r2SCAN meta-GGA gives the TeTi₅ (110) surface (space group Cmmm, orthorhombic) (terminated by half a plane of Te over Ti) a magnetic moment within the atomic spheres of the uppermost Ti atoms of 1.00 μB.

r2SCAN meta-GGA gives the (011) surface of Fe3Ni2 (space group Immm) (ending in Ni over Fe) a magnetic moment within the atomic spheres of the uppermost Ni atoms of 0.88 μB and a magnetic moment within the atomic spheres of the uppermost Fe atoms of 3.14 μB.

r2SCAN+rVV10 predicts that the (010) surface of CuMnInTe3 (space group Cm) (ending in CuMnInTe3 over CuMnInTe3) has a magnetic moment within the atomic spheres of the uppermost Mn atoms of 4.36 μB.

r2SCAN meta-GGA predicts that the GdSn₄Ti₆ (011̄2) surface (space group R3̄m, rhombohedral) (terminated by Sn over 2 Ti) has a magnetic moment within the atomic spheres of the uppermost Ti atoms of 1.27 μB and a magnetic moment within the atomic spheres of the uppermost Gd atoms of 7.10 μB.

r2SCAN+U+rVV10 gives the ClHMnO (100) surface (space group Pnma, orthorhombic) (terminated by OHCl over Mn) a magnetic moment within the atomic spheres of the uppermost Mn atoms of 4.06 μB.

r2SCAN+U gives the Ba₃O₉Ta₂V (0001) surface (space group P3̄m1, trigonal) (terminated by half a plane of V over Ba) a magnetic moment within the atomic spheres of the uppermost V atoms of 1.76 μB.

r2SCAN+U gives the (110) surface of NiGa2O4 (space group P4122) (ending in half a plane of Ga over NiGaO4) a magnetic moment within the atomic spheres of the uppermost Ni atoms of 1.64 μB.

r2SCAN+U predicts that the F₄InV (311̄) surface (space group C2/c, monoclinic) (terminated by F over F and F) has a magnetic moment within the atomic spheres of the uppermost V atoms of 1.47 μB.

r2SCAN meta-GGA gives the CsCl-type CoSc (110) surface (terminated by CoSc over CoSc) a magnetic moment within the atomic spheres of the uppermost Co atoms of 1.38 μB.

r2SCAN+U predicts that the Ba₂CoO₆W (111) surface (space group Fm3̄m, cubic) (terminated by half a plane of Co over BaO₃) has a magnetic moment within the atomic spheres of the uppermost Co atoms of 2.33 μB.

r2SCAN meta-GGA gives the B₂Fe₅Ga₂ (110) surface (space group Cmce, orthorhombic) (terminated by half a plane of Fe over Fe and B) a magnetic moment within the atomic spheres of the uppermost Fe atoms of 2.93 μB.

r2SCAN+U gives the rutile F₂Ni (101) surface (terminated by F over Ni) a magnetic moment within the atomic spheres of the uppermost Ni atoms of 1.71 μB.

r2SCAN meta-GGA predicts that the (001) surface of Cr2As (space group P4/nmm) (ending in Cr over As) has a magnetic moment within the atomic spheres of the uppermost Cr atoms of 3.63 μB.

r2SCAN meta-GGA predicts that the Al₃Fe₂ (103) surface (space group I4/mmm, tetragonal) (terminated by half a plane of Al over Fe) has a magnetic moment within the atomic spheres of the uppermost Fe atoms of 2.65 μB.

r2SCAN meta-GGA predicts that the Co₃GaTi₂ (112̄0) surface (space group P3̄m1, trigonal) (terminated by Co3GaTi2 over Co3GaTi2) has a magnetic moment within the atomic spheres of the uppermost Co atoms of 1.20 μB and a magnetic moment within the atomic spheres of the uppermost Ti atoms of 0.57 μB.

r2SCAN+rVV10 predicts that the EuI₆U (001) surface (space group C2/c, monoclinic) (terminated by 3 I over EuU) has a magnetic moment within the atomic spheres of the uppermost Eu atoms of 6.70 μB and a magnetic moment within the atomic spheres of the uppermost U atoms of 2.27 μB.